Formula, Symmetry, System, Theory, E_vac − E_F [eV]
AgPtO₂, P2/m, (101) surface, r²SCAN, 5.1
TaSi, Cmcm, (112) surface, r²SCAN, 4.6
ZrRh, Cmcm, (101) surface, r²SCAN, 3.8
ScZr₂Sb, P4₂/mmc, (211) surface, r2SCAN+rVV10, 3.4
ErNiIr, Imma, "(103) surface, without spin polarization", r²SCAN, 3.9
TaAl₂, Pnma, (210) surface, r²SCAN, 4.5
CaLa₈Sc₇O₂₄, P1̄, (021) surface, r²SCAN, 5.8
Ho₄Tl₅, P6₃/mcm, (101̄1) surface, r²SCAN, 3.6
MgZr₂N₃, Pnma, (101) surface, r²SCAN, 2.4
Hf3Rh4, R-3, (4-3-11) surface, r²SCAN, 3.9
LaAuBi₂, P4/nmm, (113) surface, r2SCAN+rVV10, 4.0
Zr₉O₂N₄, P3̄c1, (011̄3) surface, r²SCAN, 2.9